V2MoMn (F-43m) by DFT (PBEsol) => volume per atom 12.7 Å³/atom